Calculated properties

[LDA] Li5SbO5 [C2/m]: calculated lowest direct band-gap energy E_dir = 3.087 eV
[r2SCAN+D3(BJ)] TiSnS4 [Cm], biaxially strained by -2% in the (100) plane: lattice parameter a = 24.39 Å, b-axis lattice constant = 3.460 Å, cell length c = 6.104 Å, theoretical density = 3.924 g/cc, average nearest-neighbour interatomic distance = 2.451 Å, minimum first-shell distance around S = 2.416 Å
[LDA] MoAg [Cmmm], biaxially strained by +1.6% in the (001) plane: electronic DOS in a window of about ±0.2 eV centered on the Fermi energy = 0.727 states/eV per atom, ⟨v_F⟩ = 5.634 10⁵ m/s, strain energy = 9.055 meV/atom, average of the two in-plane principal stresses (tension taken as positive) = 5.741 GPa
[GGA-PBEsol] GeSi2O6 [C222]: formation energy per atom = -2.3 eV per atom
[WC] La2FeAlO6 [Fm-3m]: total magnetic moment per atom = 0.4 μB per atom
[SevenNet-0+D3(BJ) (machine-learned potential)] Pb3Zr2TiO9 [Pm] (remark: without LO-TO splitting): highest Γ-point phonon frequency = 718 cm⁻¹
[PET-MAD-S 1.6 (machine-learned potential)] TlKPb2I6 [P4/mmm]: average volume per atom = 50 Å³ per atom
[r²SCAN] Na2Cu2TeO6 [C2/m], +1.5% uniaxial deformation along [001]: calculated band gap E_g = 1.6 eV